Computed values

harmonic transition-state theory on r2SCAN+rVV10//rev-vdW-DF2 run on reaction Ru(cymene)(chd)* → Ru(cymene)* + chd* on Ru(0001) precovered with 10.1 H per nm², 1.59 nm² cell, chd: 1,3-cyclohexadiene, cymene: p-cymene (remark: the same calculation in rev-vdW-DF2 missed its lab check on clean surfaces' barriers; the layer rearranges into a higher form than its reference, and a lower one may exist; the search may have missed a lower arrangement of the layer; the path may rise further; any barrier to entering the layer is left out; only an estimate, as no saddle converged; may be too fast, as any rise to the separated fragments isn't counted) finished: log10 of the probability of reaction per impinging gas molecule at 300 °C, provided the layer does not block it = -0.1
optB88-vdW//rev-vdW-DF2 run on atomic H adsorbed on Ir(111) precovered with 1.9 hfac per nm², 1.61 nm² cell, hfac: hexafluoroacetylacetonate (remark: the same calculation in rev-vdW-DF2 missed its lab check on clean surfaces; the clean surface's cell may differ in width) finished: change in adsorption energy relative to the clean surface (positive = weaker binding) = 0.03 eV
DD-PBE0 on HSE06 geometries run on wurtzite ZnO, (Ag_Zn–N_O) defect complex, charge +1, spin 1/2, about Cs symmetry, nucleus: O with 4 Zn at 1.95 to 1.99 Å, 4.78 Å from the atom with the most spin, mean of 2 alike (remark: this charge is never the stable one; the ground state is unsure) finished: ¹⁷O isotropic hyperfine coupling constant = 7.24 MHz, anisotropic ¹⁷O hyperfine coupling constant b (A∥ = a + 2b) = 2.41 MHz, ¹⁷O NQCC = -0.90 MHz, integrated spin magnetization in the atom's Voronoi volume = -0.015 electrons
DFT-PBEsol run on hydroxylated m-HfO2(-111) with 2.3 terminal and 2.3 bridging OH groups per nm², band of the skeletal bend at C bonded to Mo and O (mixed with the skeletal bend at Mo bonded to five C and O; the 2nd highest in wavenumber of 4 such; one mode per cell) at the reacting site after the step Mo(CO)6 → Mo(CO)5* + CO, A_cell = 1.3 nm² (remark: such values missed their lab check in r2SCAN+rVV10; the product may have lower forms) finished: harmonic vibrational wavenumber ν̃ = 460 1/cm